Calculated properties

CuIr2Hf (space group P4/mmm) was studied in mBEEF, where its N(E) within ~0.2 eV of E_F equals 0.787 states/eV per atom and its average Fermi velocity equals 3.214 10⁵ m/s.
Within PBEsol+SOC, Fe6InSi (space group R-3m) (spins ferromagnetic) is found to have a N(E) within ~0.2 eV of E_F of 0.806 states/eV per atom, a largest local magnetic moment (spin contribution) of 2.426 Bohr magnetons and a largest orbital moment magnitude on any atom of 0.049 Bohr magnetons.
Within mBEEF, Zn3Nb4 (space group P6/mmm) (on the lattice of Nb4Al3) (remark: doubtful) is found to have a N(E) within ~0.2 eV of E_F of 0.618 states/eV per atom.
Within DFT (r2SCAN), Pt2TaS4Te2 (space group C2/m) (remark: doubtful: a missing or small moment may come from starting with too little spin, or none) is found to have a N(E) within ~0.2 eV of E_F of 0.605 states/eV per atom.
NiTbC2 (space group Amm2) was studied in DFT (r2SCAN), where its N(E) within ~0.2 eV of E_F equals 0.775 states/eV per atom, its average Fermi velocity equals 1.580 10⁵ m/s, its spin polarisation near the Fermi level equals -57.40 % and its largest local magnetic moment (spin contribution) equals 6.000 Bohr magnetons.
Within DFT-PBEsol, WRuCu (space group I4mm) (-2% biaxial strain in the (110) plane) is found to have a N(E) within ~0.2 eV of E_F of 0.934 states/eV per atom, an average Fermi velocity of 2.271 10⁵ m/s, an E_strain of 21.02 meV per atom and a ⟨σ_∥⟩ (tension positive) of -12.71 GPa.
Zr2TiLiO6 (space group I4/m) (on the lattice of LiTiPb2O6) was studied in DFT (LDA), where its N(E) within ~0.2 eV of E_F equals 0.416 states/eV per atom and its largest local magnetic moment (spin contribution) equals 0.000 Bohr magnetons.
Within HSEsol, MoHf4 (space group R-3m) is found to have a N(E) within ~0.2 eV of E_F of 0.513 states/eV per atom.
Within rev-vdW-DF2, HgPbSe2 (space group Amm2) (at 4 GPa) is found to have a N(E) within ~0.2 eV of E_F of 0.298 states/eV per atom and an average Fermi velocity of 4.643 10⁵ m/s.
Within DFT-PBEsol, VInCaF6 (space group P312) is found to have a N(E) within ~0.2 eV of E_F of 0.904 states/eV per atom, a spin polarisation near the Fermi level of 100 % and a largest local magnetic moment (spin contribution) of 1.855 Bohr magnetons.
Within DFT-PBEsol, SnInMgSb (space group P4mm) (+1.5% uniaxial strain along [001]) (remark: doubtful) is found to have a N(E) within ~0.2 eV of E_F of 0.418 states/eV per atom and an average Fermi velocity of 9.381 10⁵ m/s.
Gd2NBi (space group P4/nmm) was studied in hybrid DFT (HSE06), where its N(E) within ~0.2 eV of E_F equals 0.054 states/eV per atom, its spin polarisation near the Fermi level equals 83.11 % and its largest local magnetic moment (spin contribution) equals 6.990 Bohr magnetons.
Sn2Cu3Pd4 (space group C2/m) was studied in HISS, where its N(E) within ~0.2 eV of E_F equals 0.206 states/eV per atom.
Pd3SrB (space group Imma) was studied in DFT-PBEsol, where its N(E) within ~0.2 eV of E_F equals 0.293 states/eV per atom, its polycrystalline shear modulus in the Voigt-Reuss-Hill approximation equals 37.65 GPa, its polycrystalline Young's modulus (Hill) equals 99.59 GPa, its Poisson's ratio (Hill) equals 0.323, its v_L (polycrystal) equals 4.289 km/s and its speed of sound (shear waves, polycrystal) equals 2.195 km/s.
Within LAK, Fe2TeSeS2 (space group Pm) (at 8 GPa) is found to have a N(E) within ~0.2 eV of E_F of 0.074 states/eV per atom.
Within DFT-PBEsol, AgPdHf (space group I4mm) (+1% uniaxial strain along [110]) is found to have a N(E) within ~0.2 eV of E_F of 0.373 states/eV per atom, an average Fermi velocity of 5.278 10⁵ m/s, an E_strain of 1.250 meV per atom and a σ_uniaxial (tensile > 0) of 2.406 GPa.
NiAs-type AlP (space group P63/mmc) (-2.25% biaxial strain in the (11-20) plane, other dimensions held) was studied in MN15-L, where its N(E) within ~0.2 eV of E_F equals 0.066 states/eV per atom.
AlMn4W (space group F-43m) was studied in DFT-PBEsol, where its N(E) within ~0.2 eV of E_F equals 1.347 states/eV per atom, its spin polarisation near the Fermi level equals 0.16 %, its polycrystalline shear modulus in the Voigt-Reuss-Hill approximation equals 92.19 GPa, its polycrystalline Young's modulus (Hill) equals 244.9 GPa, its C11 equals 345.1 GPa and its C12 equals 183.8 GPa.
PtPd2W (space group I4/mmm) (+1.5% biaxial strain in the (001) plane) was studied in MS-B86bl, where its N(E) within ~0.2 eV of E_F equals 0.615 states/eV per atom and its average Fermi velocity equals 4.414 10⁵ m/s.
Within DFT (LDA), Al2AgNi (space group Imm2) is found to have a N(E) within ~0.2 eV of E_F of 0.391 states/eV per atom and an average Fermi velocity of 6.917 10⁵ m/s.
Within HSE06+D3(BJ), Pt2SnSSe5 (space group P3m1) is found to have a N(E) within ~0.2 eV of E_F of 0.073 states/eV per atom.
Zr3SSe3Te2 (space group P3m1) (-1.2% biaxial strain in the (0001) plane) was studied in MS-B86bl, where its N(E) within ~0.2 eV of E_F equals 0.238 states/eV per atom.
CmS2 (space group Fm-3m) was studied in DFT-PBEsol, where its N(E) within ~0.2 eV of E_F equals 0.373 states/eV per atom, its average Fermi velocity equals 4.541 10⁵ m/s, its spin polarisation near the Fermi level equals 93.12 % and its largest local magnetic moment (spin contribution) equals 6.346 Bohr magnetons.
Within LAK, NiCoGeSi (space group Pm) (+1% biaxial strain in the (001) plane) is found to have a N(E) within ~0.2 eV of E_F of 0.286 states/eV per atom.